DFT (r2SCAN) gives Ti2Co8Zn3InGa2 [I4/mmm] a cell volume per atom of 12.1 Å^3/atom.
hybrid DFT (HSE06) gives Na2LiGaF6 [Fm-3m] a cell volume per atom of 11.5 Å^3/atom.
PET-OMat-S (machine-learned potential) predicts that V2W2C3 [C2/m] has a VRH shear modulus G of 159.8 GPa, a Hill-averaged Young's modulus of 401.7 GPa, a Voigt-Reuss-Hill Poisson ratio ν_VRH of 0.257, a polycrystalline P-wave velocity of 6.595 km s⁻¹, an isotropic aggregate VS of 3.771 km s⁻¹ and a Debye temperature from elastic constants of 566.5 K.
SCAN predicts that Cs2Rb2Mg4Sb3As [I4mm] has a directional harmonic mean hole mass ⟨1/mh*⟩⁻¹ of 0.546 m₀.
TM predicts that Pt2Zn4GaSi [P-6] (remark: doubtful: it includes the strain energy of another functional's geometry) has a heat of formation of -0.39 eV atom⁻¹.
rSCAN predicts that Ir3CuAl4 [P2/m] (remark: doubtful: it includes the strain energy of another functional's geometry) has a heat of formation of -0.76 eV atom⁻¹.
HSE06+D3(BJ) predicts that C18H14O2S2 [P-1] has a calculated smallest valence-to-conduction band gap at the same k-point of 1.630 eV.
GW (G0W0@HSE06) predicts that ScGaN2 [R-3m] has a calculated smallest valence-to-conduction band gap at the same k-point of 4.318 eV.